First-principles data

We ran r²SCAN on W segregated to the coincidence interface between Rh(111) and N-terminated wurtzite AlN(0001̄) (most stable site, one solute atom per 0.75 nm², matched at 4:3 surface cells, rotated by 30°, AlN strained by -0.1% and -0.1%) (remark: an idealized interface, with no sites tried inside the AlN) and found that its nearest Rh neighbor distance of the W solute is 2.57 Å, its W solute charge from Bader analysis is 1.21 e, its Hirshfeld spin moment of the W solute is 0.00 μB and its W solute Voronoi volume is 13.4 Å^3.